Q: What does transition-state theory on optB88-vdW//r2SCAN+rVV10 give for HfCl4 adsorbed on a full inhibitor layer of acetic acid (bound by AcOH + NH2* → C2H3O2* + NH3; 4.3 per nm²) on amorphous Si3N4 with 4.3 NH2 and 4.3 NH per nm² (1.16 nm² cell, gas at 10 Pa) (remark: not checked against measurements; one patch of a glass that a learned potential made; the slab has a lower form; with estimated vibrations)?
A: The log10 of the equilibrium fractional coverage by the intact molecule, ignoring reactions (250 °C) is 0.0.

Q: What does transition-state theory on optB88-vdW//r2SCAN+rVV10 give for ethanol adsorbed on amorphous Al$_2$O$_3$ with 7.2×10¹⁴ OH/cm² (1.11 nm² surface unit cell, gas-phase pressure of 10 Pa) (remark: not checked against measurements; one patch of a glass that a learned potential made; the slab has a lower form)?
A: The log10 of the equilibrium fractional coverage by the intact molecule, ignoring reactions (250 °C) is -2.6.

Task: estimate the transition-state theory on rev-vdW-DF2//r2SCAN+rVV10 result for TaCl5 adsorbed on a full inhibitor layer of butanethiol (bound by BuSH → C4H9* + S* + ½ H2; 2.7 per nm²), less one molecule per cell, on bare W(110) (1.48 nm² cell, gas at 10 Pa) (remark: not checked against measurements; with estimated vibrations).
Answer: log10 of the equilibrium fractional coverage by the intact molecule, ignoring reactions (400 °C) 0.0

Q: What does transition-state theory on ωB97M-V//r2SCAN+rVV10 give for tetrakis(dimethylamido)hafnium adsorbed on a full inhibitor layer of bis(dimethylamino)dimethylsilane (bound by SiMe2(NMe2)2 + H* → SiC4H12N* + C2H7N; 2.1 per nm²) on amorphous SiO$_2$ with 4.1×10¹⁴ OH/cm² (1.45 nm² surface unit cell, gas-phase pressure of 10 Pa) (remark: not checked against measurements; one patch of a glass that a learned potential made; the slab has a lower form; with estimated vibrations)?
A: The log10 of the equilibrium fractional coverage by the intact molecule, ignoring reactions (250 °C) is -7.9.